PbCdSe2 (lead cadmium selenide) [Cm], fixed PbZnSe2 cell by r²SCAN+rVV10 → electron effective mass m* 0.32 m_e